Calculated properties

With PBEsol, we obtain for a film, in (110) orientation, of ZrAg4 (~14 Å slab cut parallel to {210} of the cubic parent structure, with Cu occupying the outermost Ag sites) a DOS within ~0.2 eV of E_F of 0.476 states/eV per atom.
With PET-OMAD-S (machine-learned potential), we obtain for Ta3Mo2Rh (Cmmm, orthorhombic) a bulk modulus K of 228 GPa.
Calculations on the (111) surface of YbTl3 (Pm-3m) (8.2 Å film) with HSEsol yield a DOS within ~0.2 eV of E_F of 0.520 states/eV per atom.
Calculations on a neutral Ag vacancy in Ag3InTiSe4 (P-43m) (36-atom cell) with HSE06 yield a calculated width of the largest electronic gap close to E_F of 2.119 eV and a calculated E_LUMO − E_HOMO of 0.000 eV.
Calculations on an ultrathin sheet of CoTeI (Pmmn, orthorhombic) (1-layer-thick film) with LDA yield an E_f of -0.2 eV per atom.
With rev-vdW-DF2, we obtain for a neutral Li interstitial defect (Li_i) in GeSi11 (P31m, trigonal) (periodic cell with 36 atoms) a calculated width of the largest electronic gap close to E_F of 0.557 eV and a calculated E_LUMO − E_HOMO of 0.000 eV.
With r2SCAN, we obtain for In3P2As (Pm, monoclinic) an E_f of -0.4 eV per atom.
Calculations on La2CuNiRu2Ge4 (C222, orthorhombic) with PBEsol yield an E_f of -0.6 eV per atom.
With PBEsol, we obtain for CaNiAsN (P4/nmm, tetragonal) an E_f of -0.7 eV per atom.
With LDA, we obtain for a URuGa(10-10) slab (P-62m, hexagonal) (17.4 Å slab) a DOS within ~0.2 eV of E_F of 1.900 states/eV per atom, a spin polarization near E_F of 49.41 % and a largest local spin magnetic moment μ_spin of 1.311 μB.
Calculations on ZrCoPt2 (I4/mmm, tetragonal) with PBEsol+DMFT yield a calculated VBM–CBM gap of 0.0 eV.
With HSE06, we obtain for a TaVW4(1 1 0) slab (P4/mmm, tetragonal) (4.4 Å slab) a work function Φ of 4.7 eV.